First-principles data

Q: What does r²SCAN+rVV10 give for CrRbTe2 (P-3m1, trigonal)?
A: The hole effective mass in the ab plane is 0.56 m₀.

Q: What does r2SCAN give for GaAsO4 (I41md)?
A: The hole effective mass in the ab plane is 1.3 m₀ and the effective mass of holes in the c direction is 2.3 m₀.

Q: What does r²SCAN+U+rVV10 give for K2VBr4 (Cmmm)?
A: The effective mass of holes in the c direction is 3.8 m₀, the effective hole mass parallel to b is 7.3 m₀ and the hole effective mass along the a axis is 12 m₀.

Task: estimate the r²SCAN+rVV10 result for CoH4C6O3 (P-1, triclinic).
Answer: hole effective mass at 14° from [011] 8.6 m₀ and hole mass 25° off the a-axis 44 m₀

Task: estimate the r²SCAN+rVV10 result for Rb2OSeCl4 (Cmcm).
Answer: hole effective mass along the a axis 1.4 m₀ and effective mass of holes in the c direction 23 m₀

Task: estimate the r2SCAN result for BeSrAsH (P3m1, trigonal).
Answer: hole effective mass in the ab plane 0.76 m₀ and effective mass of holes in the c direction 0.96 m₀

Task: estimate the r²SCAN+rVV10 result for NdI2Br (C2/m, monoclinic).
Answer: hole effective mass at 2° from [101] 0.62 m₀, effective hole mass parallel to b 2.7 m₀ and hole effective mass at 5° from [10−1] 2.8 m₀

Task: estimate the r2SCAN result for MgHgS2 (P3m1).
Answer: hole effective mass in the ab plane 2.2 m₀ and effective mass of holes in the c direction 1.5 m₀

Task: estimate the r²SCAN+rVV10 result for ordered Cs0.5K1.5Se (Pmc21, orthorhombic).
Answer: hole effective mass along the a axis 2.2 m₀, effective mass of holes in the c direction 3.8 m₀ and effective hole mass parallel to b 19 m₀

Task: estimate the r²SCAN+rVV10 result for RaEuBr4 (C2/c).
Answer: effective mass of holes in the c direction 33 m₀

Task: estimate the r2SCAN result for SrMoO6Se (P-1, triclinic).
Answer: valence-band hole effective mass at an angle of 11° to c 8.2 m₀, hole effective mass at 6° from [1−10] 11 m₀ and hole effective mass at 27° from [110] 23 m₀

Q: What does r²SCAN+U give for NiNb3P6O24 (P1, triclinic)?
A: The effective hole mass at 6 degrees from the direction perpendicular to the a–c plane is 3.3 m₀, the valence-band hole effective mass at an angle of 4° to c is 8.3 m₀ and the hole mass 5° off the a-axis is 18 m₀.

Task: estimate the r²SCAN+rVV10 result for AuCs2PS4 (Pbcm, orthorhombic).
Answer: effective mass of holes in the c direction 0.85 m₀, hole effective mass along the a axis 3.1 m₀ and effective hole mass parallel to b 15 m₀

Q: What does r2SCAN give for K2CeCuF8 (P-1)?
A: The hole effective mass along the a axis is 2.9 m₀.

Q: What does r²SCAN+rVV10 give for Ag2AuNpCl8 (P-1)?
A: The hole effective mass at 6° from [01−1] is 5.0 m₀ and the hole effective mass at 25° from [1−10] is 18 m₀.

Task: estimate the r²SCAN+U result for Ba3SrFe2O9 (P-3m1).
Answer: hole effective mass in the ab plane 2.5 m₀